First-principles data

We ran AM05 on TaNbAs2Se2 (C2/c) and found that its calculated band gap is 0.00 eV. When a sheet of ZrPtSSe<sub>3</sub> (#6) (3-layer stack) is calculated with rVV10 (remark: doubtful: the gap is so narrow that the bands may be inverted), the hole mass (harmonic mean over directions) is 1.447 m_e. When TiHf<sub>2</sub>NbO<sub>8</sub> (#65) is calculated with PBEsol, the volume is 11.8 Å³/atom. When a neutral nitrogen monovacancy (next to 6 Cr) in Hf<sub>2</sub>ZrCr<sub>2</sub>N<sub>5</sub> (#166) (40-atom simulation cell) is calculated with BEEF-vdW, the density of states within about 0.4 eV of the Fermi level is 0.361 states/eV per atom, the spin polarisation near the Fermi level is -4.83 %, the net spin moment of the cell is 17.98 μB and the largest spin moment on one atom is 2.400 μB. When a sheet of USeO5 (P21/m) (2 layers) is calculated with r2SCAN+D3(BJ)-ATM, the ionization potential is 7.36 eV. When the (001) surface of orthorhombic TlO4Cl (Pnma) (11.2 Å film) is calculated with r2SCAN, the calculated smallest direct gap is 5.465 eV. When the (001) AgGaOS surface (#14) (thickness t = 8.7 Å) is calculated with LDA, the electron affinity is 4.75 eV. We ran PBEsol+DMFT on MgAg2MnO4 (P2/m) and found that its largest lasting moment of a d shell in the paramagnet is 3.001 μB and its largest instantaneous moment of a d shell is 3.190 μB. We ran r2SCAN on a neutral nickel-on-bromine antisite in CsNiC<sub>2</sub>N<sub>2</sub>Br (#139) (28-atom simulation cell) and found that its net spin moment of the cell is 5 μB and its largest spin moment on one atom is 1.629 μB. When KFeO3 (R-3m) is calculated with SCAN+rVV10, the density of states within about 0.4 eV of the Fermi level is 0.365 states/eV per atom. We ran HSE06 on Cd<sub>2</sub>HgSSe<sub>2</sub> (#156) and found that its electron effective mass is 0.08 m_e. When a neutral hydrogen monovacancy in a sheet of LaHI<sub>2</sub> (pure-element reservoirs, 64-atom supercell) is calculated with HSE06, the formation energy is 1.02 eV. When rhenium on the silicon site in Ni<sub>3</sub>Si (#221) (1 in every 8 substituted) is calculated with LDA, the density of states within about 0.4 eV of the Fermi level is 0.639 states/eV per atom. We ran PBEsol on MgSc3In2 (P4/mmm) and found that its density of states within about 0.2 eV of the Fermi level is 0.761 states/eV per atom, its shear modulus (Hill average) is 31.08 GPa, its Young's modulus (Hill average) is 80.66 GPa, its elastic constant C11 is 76.92 GPa, its elastic constant C12 is 58.38 GPa and its elastic constant C13 is 61.77 GPa. When Pd<sub>8</sub>As<sub>2</sub>P (#12) is calculated with PBEsol, the volume is 14.7 Å³/atom. When a neutral tantalum monovacancy (site 2 of 3) in Ta<sub>3</sub>WMo<sub>8</sub> (#1) (24-atom simulation cell) is calculated with r2SCAN, the largest shift of a host atom is 0.101 Å. When the (100) PdZrAs<sub>2</sub> surface (#129) (thickness t = 5.8 Å) is calculated with r2SCAN+D3(BJ) (remark: doubtful), the density of states within about 0.2 eV of the Fermi level is 0.591 states/eV per atom. We ran SevenNet-l3i5 (machine-learned potential) on a neutral strontium-on-platinum antisite (4-fold site) in Sr<sub>2</sub>Pt<sub>4</sub>Si<sub>3</sub> (#5) (pure-element reservoirs, 36-atom supercell) and found that its formation energy is 2.19 eV. When In<sub>4</sub>GaP<sub>4</sub>As (#119) is calculated with PBEsol+D3, the hole mass (harmonic mean over directions) is 0.110 m_e. We ran TPSS on hydrogen on the oxygen site (4-fold site) in ferroelectric orthorhombic ZrO<sub>2</sub> (6.25% H doping) and found that its net spin moment of the cell is 0.999 μB and its largest spin moment on one atom is 0.175 μB. When the (110) CaScSe<sub>2</sub> surface (#123) (thickness t = 8.4 Å) is calculated with HSE06, the calculated band gap is 0.00 eV. When a (100) film of SrScSn (about 7 Å thick (on the ordered crystal's own axes), with Mn for the outermost Sc) is calculated with HSE06, the magnetic moment is 1.00 μB/atom. When the (110) TiNb surface (#123) (thickness t = 14.5 Å) is calculated with vdW-DF-cx, the work function is 4.75 eV. We ran r2SCAN on lead on the ruthenium site in RuAl<sub>2</sub> (#139) (1 in every 16 substituted) and found that its lattice constant a is 3.174 Å, its lattice constant c is 8.389 Å, its mean distance from the doped site to its 14 nearest neighbours is 2.927 Å and its change in volume per atom is 2.697 %.